Calculated properties

Compound & Symmetry & Case & Method & Remark & Result \\
\hline
HCl + Hf(OH)(OSiH$_{3}$)$_{3}$ → SiH$_{3}$(OH) + HfCl(OH)(OSiH$_{3}$)$_{2}$ (in water) & - & purely implicit solvation in pure water, undissociated molecules at 1 M & LC-ωPBE-D3(BJ)/SMD//B3LYP-D4 & checked against only a few measurements & ΔG of reaction (25 °C) -16.8 kJ/mol \\
reaction WOCl4* + Si* → WOCl3* + SiCl* on Si-terminated tetragonal WSi2(112) precovered with 12.1 O per nm² & - & lateral cell area: 1.24 nm² & rev-vdW-DF2 & the barrier may be far too high, as the path may not begin at the reactant's lowest pose; the surface itself rearranges; the layer rearranges into a higher form than its reference, and a lower one may exist; may include a further rebuilding of the surface; a lower path may have been missed & W–Cl distance in the transition state, breaking bond 3.21 Å; d(Cl–Si) at the transition state for the incipient bond 2.15 Å; ν$_{imag}$ of the transition state (magnitude, slab frozen) 70 1/cm; net QTAIM charge on the adsorbate in the transition state -0.86 e; ΔZPE‡ (forward) -0.01 eV \\
cubic Sc$_{2}$O$_{3}$ & - & substitutional Ag on the Sc site (Ag$_\text{Sc}$), site 8a, first coordination shell 6 × O, average site–O distance 2.12 Å & DFT-r2SCAN & the spin is unsure & number of unpaired spins in charge state +2 0.0; number of unpaired spins in charge state +1 1; number of unpaired spins in charge state -1 1; number of unpaired spins in charge state -2 0.0; on-site magnetic moment of Ag in the +1 charge state, integrated over the PAW sphere 0.29 Bohr magnetons; on-site magnetic moment of Ag in the -1 charge state, integrated over the PAW sphere 0.46 Bohr magnetons \\
gaseous SiF(NMe2)2 & - & name: bis(dimethylamido)fluorosilicon & G0W0@ωB97X-D3(BJ)//ωB97X-D3(BJ) & not checked against measurements & binding energy of occupied level 13, counted from the highest, with levels of like energy grouped 15.7 eV; binding energy of occupied level 14, counted from the highest, with levels of like energy grouped 15.8 eV; binding energy of occupied level 15, counted from the highest, with levels of like energy grouped 16.5 eV; binding energy of occupied level 16, counted from the highest, with levels of like energy grouped 16.5 eV; binding energy of occupied level 17, counted from the highest, with levels of like energy grouped 17.7 eV; binding energy of occupied level 18, counted from the highest, with levels of like energy grouped 17.9 eV \\
AlN & - & vacancy–Y defect pair (V$_\text{N}$–Y$_\text{Al}$), charge +3, atom: Y with 4 N at 2.14 to 2.83 Å, part of the defect & HSE06 ΔSCF on r²SCAN geometries & such values missed their lab check, which had only other elements & Y 3d binding energy minus that of yttrium substituting for aluminum in charge state 0 2.78 eV \\
Sn substituting for Si at the (131) twin boundary in C54 TiSi2 & - & 1.37 solute atoms per nm², with a the shortest axis and c the longest & DFT-PBEsol & not checked against measurements & segregation energy at the most favourable site relative to the corresponding bulk TiSi$_{2}$ site, negative if bound -0.15 eV \\
chlorine-terminated rutile TiO$_{2}$ (110) facet with 2.6 bridging and 2.6 singly coordinated Cl per nm² & - & etch step *TiCl + HF(g) → *TiCl-F + H (on 1 O) (HF splitting its H-F bond), A = 1.15 nm² per surface cell & r²SCAN+rVV10 & not checked against measurements; a barrierless path may exist; a higher saddle may lie on the way; includes the strain of a crowded layer; sensitive to the slab's thickness; the saddle covers only a later part of the step; the saddle may be that of another motion & ΔE‡ relative to the adsorbed state 0.33 eV; transition-state energy vs. reactants at infinite separation -0.67 eV \\
single Mg adatom at a triangular-microfacet step edge (B step) on the (111) face of Cu & - & - & r²SCAN+rVV10 & this method missed its lab check on barriers & activation energy for adatom hopping on the upper terrace 0.023 eV; ledge diffusion barrier, hopping at the foot of the step 0.172 eV; step-edge crossing barrier for a downward hop, referenced to the adatom at the upper edge 0.447 eV; Schwoebel barrier for hopping over the step edge (descent saddle less terrace saddle) 0.449 eV; downhill exchange barrier at the step, from the upper edge 0.308 eV; Schwoebel barrier for exchange at the step edge (descent saddle less terrace saddle) 0.311 eV \\
anatase TiO$_{2}$ (I41/amd) doped with W on 3.12% of the Ti sites (9.1×10²⁰ cm⁻³) & - & non-SOC calculation, ordered array of neutral impurities, host at its undoped r2SCAN lattice constants & TASK on r²SCAN geometries & not checked against measurements & net magnetisation per impurity atom 0.19 Bohr magnetons; magnetisation projected onto the W atom 0.10 Bohr magnetons; magnetic moment on the neighbours of W -0.02 Bohr magnetons \\
the reaction MoI4* + H* → MoI3* + HI* on Si-terminated Mo3Si(110) precovered with 14.8 H per nm² & - & 1.35 nm² cell & r²SCAN+rVV10//rev-vdW-DF2 & the same calculation in rev-vdW-DF2 missed its lab check on clean surfaces' barriers; the layer rearranges into a higher form than its reference, and a lower one may exist; an adsorbed state may be short-lived; the barrier may be far too high, as the path may not begin at the reactant's lowest pose; only an estimate, as no saddle converged & barrier height from the separately adsorbed reactants 2.66 eV \\
one Cs atom on free-standing monolayer 1T-PtS2 with two S vacancies, one in each face and as close as they can be & - & where it lands & r²SCAN+rVV10 & - & Q$_{B}$(Cs) 0.88 e; atomic moment of cesium by Hirshfeld analysis 0.01 Bohr magnetons; net magnetic moment (spin) 1 Bohr magnetons; nearest-neighbor Cs–Pt distance 3.72 Å \\
trigonal Pd$_{2}$Al$_{3}$ & P$\bar{3}$m1, no. 164 & N interstitial (N$_\text{i}$), after kicking one palladium atom out of its site & RPBE & not checked against measurements; a lower pair with a displaced host atom isn't counted & formation energy above that of the most favorable N site, at the Pd-rich extreme where the formation energy of a native defect falls to zero 0.00 eV; formation energy above that of the most favorable N site, at the Al-rich extreme where the formation energy of a native defect falls to zero 0.56 eV; formation energy above that of the most favorable N site, for chemical potentials at the middle of their allowed range 0.12 eV \\
orthorhombic IrSi & Pnma, no. 62 & P$_\text{i}$ migration, stable configuration: substitutional P on the Si sublattice plus the ejected Si atom & r²SCAN+rVV10 on rescaled r²SCAN geometries & not checked against measurements; the lowest interstitial has a host atom off its site, which may take a high barrier to reach; in the undisturbed crystal it would dissolve less, bind to vacancies more strongly and perhaps move faster; one hop wasn't confirmed by a DFT saddle, so a barrier may be higher & diffusion barrier in the (001) plane without zero-point correction 1.68 eV; migration energy E$_{m}$ within the (001) plane including r2SCAN ZPE 1.67 eV \\
reaction Cu(dmap)* → Cu* + dmap* on Al/Cu-terminated θ-CuAl2(101) & - & dmap: 1-dimethylamino-2-propoxide & rev-vdW-DF2 & this method puts whole depositions too far uphill & ΔE$_{rxn}$ (species adsorbed separately) -0.17 eV \\
the intermediate in the aqueous cleavage of the Si-H bond of Si(OSiH3)2(SiH3)-H (a cluster model of silicon's native oxide) by HF2⁻ & - & 3 further explicit waters, etchant at 1 mol/L, associative path; at this point: adduct & ωB97M-V/SMD//B3LYP-D4 & - & WBI of the Si–H bond to the leaving group 0.85; IAO atomic charge at the Si centre 1.25 e; IAO charge on the leaving H -0.21 e; Wiberg index of the Si–F bond just formed 0.38 \\
the reaction NH3* → NH2* + H* on Si-terminated TaSi2(10-12) precovered with 7.9 N per nm² & - & 1.53 nm² cell & rev-vdW-DF2 & not checked against measurements; the surface itself rearranges; the search may have missed a lower arrangement of the layer; may include a further rebuilding of the surface & ΔE$_{rxn}$ (species adsorbed separately) -1.02 eV \\
aqueous equilibrium [Ag(C$_{2}$O$_{4}$)(H$_{2}$O)$_{2}$]⁻ ⇌ [Ag(C$_{2}$O$_{4}$)(OH)]²⁻ + H$_{2}$O + H⁺ & - & ligand, in any protonation state: oxalate & LC-ωPBE-D3(BJ)/SMD//B3LYP-D4 with no outer waters and a literature proton hydration energy & the same calculation in ωB97M-V/SMD missed its lab check; the method's mean absolute error on like measurements is 4.1 log units & dissociation constant (pKa, 25 °C) 13.6 \\
perovskite PbTiO3 & - & (110) film at 0% biaxial strain, space group P1, pseudocubic axes a ≤ b & DFT (LDA) & the same calculation in PBEsol on the r2SCAN+rVV10 structure missed its lab check & ε$_{∞}$,aa 7.82; high-frequency dielectric constant along b 7.31; optical permittivity ε$_{∞}$ along c 7.63 \\
(101)-oriented alpha-cristobalite SiO$_{2}$ with 4.9 Q3 Si-OH surface sites per nm² & - & band of the Si-O stretch of OH bonded to Si (mixed with the bend of OH bonded to Si; motion of the slab's own bonds; 6 modes per cell) at the reacting site before the step O-H* + SiMe3(NMe2) → O-SiMe3* + HNMe2, A$_{cell}$ = 1.6 nm² & r²SCAN+rVV10 & not checked against measurements & out-of-plane IR intensity per cell 480 km/mol \\
F⁻-induced Si–O bond scission in the SiGe model cluster SiH(GeH$_{3}$)$_{2}$-OH in water & - & 3 extra explicit H2O, [etchant] = 1 M, associative alternative to the lowest pathway found & PBE0-D3(BJ)/SMD//B3LYP-D4 & this method missed its lab check; rough, as a constrained structure stands in for a saddle & overall free-energy barrier ΔG‡ (25 °C, largest climb from the reactants or any earlier minimum) 92.3 kJ/mol \\
Pbcn-Hf$_{0.5}$Zr$_{0.5}$O$_{2}$ containing 6.25 at.% La (cation basis) and 3.12 at.% Cl (anion basis) & - & fully relaxed Hf$_{15}$Zr$_{15}$La$_{2}$O$_{62}$Cl$_{2}$ supercell, one special quasi-random structure & DFT-r2SCAN & not checked against measurements & computed electronic band gap (counting any defect levels) 4.66 eV \\
surface reaction SiCl$_{2}$CH$_{3}$* → CH$_{3}$* + SiCl$_{2}$* on the Si termination of HfSi(210) indexed with b < c < a & - & - & harmonic transition-state theory on r²SCAN+rVV10//rev-vdW-DF2 & the same calculation in rev-vdW-DF2 missed its lab check on barriers & log10 k$_{f}$(200 °C) in s⁻¹ -1.9; log10 k$_{f}$(300 °C) in s⁻¹ 0.7; log10 k$_{f}$(400 °C) in s⁻¹ 2.5; log10 of the reverse reaction rate per site in s⁻¹ at unit coverages and 300 °C 8.8 \\
wurtzite GaN with Gd on 33.3% of the cation sites & - & (0001) film at +1% biaxial strain, one quasi-random Ga32Gd16N48 cell, lowest unconstrained path found for polarization reversal in 48 formula units & HSE06 on r²SCAN+rVV10 geometries & 4f levels left out & computed electronic band gap (at the transition state) 2.55 eV \\
C-substituted InAlP$_{2}$ (P-4m2, 12.5% of the In sublattice, dopant concentration 1.4×10²¹ cm⁻³) & - & ordered alloy, periodic array of neutral dopants, at the undoped r2SCAN lattice, site symmetry m & DFT-r2SCAN & not checked against measurements; another form is close in energy, and other methods may prefer it & mean nearest-neighbour distance of carbon 2.168 Å; distance from C to its closest neighboring atom 1.884 Å; d$_{max}$(C–NN) 3.001 Å; shift of C away from its nominal lattice site 0.62 Å; net magnetisation per impurity atom 1 Bohr magnetons; ⟨d$_{NN}$⟩ of the replaced atom in the pure host 2.538 Å \\